1. Ge₂In₃NiY₃ (P6̄2m, #189): DFT-r2SCAN plasma frequency 2.86 eV, rms Fermi velocity 3.75 ×10⁵ m/s, resistivity times mean free path 25.3 ×10⁻¹⁶ Ω m²
2. Cr₈N (P4₂/mnm, #136): DFT-r2SCAN plasma frequency 1.39 eV, rms Fermi velocity 1.42 ×10⁵ m/s, resistivity times mean free path 40.6 ×10⁻¹⁶ Ω m², lowest plasma frequency 1.35 eV, highest plasma frequency 1.41 eV, resistivity times mean free path along best axis 39.5 ×10⁻¹⁶ Ω m²
3. As₂LaNi₂Zr (P3̄m1, #164): DFT-r2SCAN plasma frequency 3.24 eV, rms Fermi velocity 3.36 ×10⁵ m/s, resistivity times mean free path 17.3 ×10⁻¹⁶ Ω m², lowest plasma frequency 2.53 eV, highest plasma frequency 3.54 eV, resistivity times mean free path along best axis 15.0 ×10⁻¹⁶ Ω m²
4. CsCu₂Se₂ (I4/mmm, #139): DFT-r2SCAN plasma frequency 2.46 eV, rms Fermi velocity 3.27 ×10⁵ m/s, resistivity times mean free path 26.9 ×10⁻¹⁶ Ω m², lowest plasma frequency 1.01 eV, highest plasma frequency 2.93 eV, resistivity times mean free path along best axis 19.2 ×10⁻¹⁶ Ω m²
5. Sr2MnNi3Ge4 (P-4m2): DFT-r2SCAN plasma frequency 4.16 eV, rms Fermi velocity 4.94 ×10⁵ m/s, resistivity times mean free path 14.5 ×10⁻¹⁶ Ω m², lowest plasma frequency 2.52 eV, highest plasma frequency 4.77 eV, resistivity times mean free path along best axis 10.9 ×10⁻¹⁶ Ω m²
6. Bi₂CaPt₂ (P2₁/m, #11): r2SCAN+rVV10 plasma frequency 3.92 eV, rms Fermi velocity 5.78 ×10⁵ m/s, resistivity times mean free path 19.8 ×10⁻¹⁶ Ω m², lowest plasma frequency 2.35 eV, highest plasma frequency 4.59 eV, resistivity times mean free path along best axis 14.1 ×10⁻¹⁶ Ω m²
7. Hf5Zr2N2 (C2/m): DFT-r2SCAN plasma frequency 2.52 eV, rms Fermi velocity 2.24 ×10⁵ m/s, resistivity times mean free path 19.7 ×10⁻¹⁶ Ω m², lowest plasma frequency 2.22 eV, highest plasma frequency 2.78 eV, resistivity times mean free path along best axis 16.4 ×10⁻¹⁶ Ω m²
8. AlS₂SeY₄ (P2/m, #10): DFT-r2SCAN plasma frequency 3.41 eV, rms Fermi velocity 5.25 ×10⁵ m/s, resistivity times mean free path 23.9 ×10⁻¹⁶ Ω m², lowest plasma frequency 2.93 eV, highest plasma frequency 3.92 eV, resistivity times mean free path along best axis 19.6 ×10⁻¹⁶ Ω m²
9. FeTa2S4 (P-3m1): r2SCAN+rVV10 plasma frequency 2.47 eV, rms Fermi velocity 3.63 ×10⁵ m/s, resistivity times mean free path 30.3 ×10⁻¹⁶ Ω m², lowest plasma frequency 0.28 eV, highest plasma frequency 3.02 eV, resistivity times mean free path along best axis 20.3 ×10⁻¹⁶ Ω m²
10. CrMn₂Rh₉ (P4/mmm, #123): DFT-r2SCAN plasma frequency 4.53 eV, rms Fermi velocity 3.48 ×10⁵ m/s, resistivity times mean free path 9.17 ×10⁻¹⁶ Ω m², lowest plasma frequency 3.22 eV, highest plasma frequency 5.05 eV, resistivity times mean free path along best axis 7.45 ×10⁻¹⁶ Ω m²
11. Ti8Cu3Zn (P4/mmm): DFT-r2SCAN plasma frequency 2.73 eV, rms Fermi velocity 2.98 ×10⁵ m/s, resistivity times mean free path 21.2 ×10⁻¹⁶ Ω m², lowest plasma frequency 1.92 eV, highest plasma frequency 3.06 eV, resistivity times mean free path along best axis 16.4 ×10⁻¹⁶ Ω m²
12. LaRu₂Si₂Sr (P4mm, #99): DFT-r2SCAN plasma frequency 2.67 eV, rms Fermi velocity 3.18 ×10⁵ m/s, resistivity times mean free path 23.5 ×10⁻¹⁶ Ω m², lowest plasma frequency 2.56 eV, highest plasma frequency 2.88 eV, resistivity times mean free path along best axis 19.7 ×10⁻¹⁶ Ω m²